titanium orthosilicate in No. 65, +2% biaxial strain in the (001) plane
functional: r2SCAN
energy relative to the unstrained structure: 9.533 meV atom⁻¹
average in-plane stress (tensile positive): 8.532 GPa